Simulation summary

| compound | space group | system | method | remark | surface formation energy [J m⁻²] |
|---|---|---|---|---|---|
| AlGa₂ZnMgAs₃S₂ | R3m | (112̄3) slab | r2SCAN | may be polar | 0.83 |
| SnInV₆ | Pmma | (010) slab | r2SCAN | - | 1.94 |
| Cu₃GeO₄ | C2/m | (101̄) slab | r2SCAN | - | 0.82 |
| GaTlSe₂ | I4/mcm | (110) slab | r2SCAN+rVV10 | - | 0.29 |
| Sc2Be3C3 | P63/mmc | (10-10) surface | r2SCAN | - | 2.27 |
| Cr₅CuS₈ | I4̄m2 | (110) slab | r2SCAN | - | 0.65 |
| NO2 | Pnma | (111) surface | r2SCAN+rVV10 | - | 0.21 |
| Os₂MnO₆ | C2/m | (021) slab | r2SCAN | - | 1.26 |
| Fr3RaPt2PbSb3 | Pm | (001) surface | r2SCAN+rVV10 | may be polar | 0.32 |
| PtNi₄Co₃ | P4/mmm | (110) slab | LDA | - | 2.86 |
| AlRu₃Cr₂ | P3̄m1 | (011̄2) slab | r2SCAN | - | 2.78 |
| Fe₅SiB₂ | I4/mcm | (103) slab | PBEsol | - | 2.85 |
| GaCuNiSc | F4̄3m | (111) slab, spin-restricted | r2SCAN | - | 1.56 |
| VCo4 | I4/m | (110) surface | r2SCAN | - | 2.81 |
| MnMgSc₄ | F4̄3m | (100) slab, spin-restricted | PBEsol | - | 1.23 |
| NaTaNb2N4 | Pmma | (101) surface | r2SCAN | - | 1.85 |
| Fe₅B₃ | I4/mcm | (110) slab | r2SCAN | - | 2.83 |
| Sc2NiCu | P21/m | (10-2) surface, no spin | r2SCAN | - | 1.52 |
| Zr₃O₃N₂ | Cmcm | (010) slab | r2SCAN | - | 1.19 |
| BaSb₂Te₄ | P2₁/c | (101̄) slab | r2SCAN | - | 0.16 |
| CdTb₂Ge₂ | P4/mbm | (210) slab | r2SCAN | - | 1.19 |
| MgNi3Pd4 | P4/mmm | (113) surface | r2SCAN | - | 1.63 |
| Al₂BeSiN₄ | Pc | (230) slab | r2SCAN | may be polar | 2.34 |
| 2H-MoS₂ | - | (0001) slab | r2SCAN+rVV10 | - | 0.19 |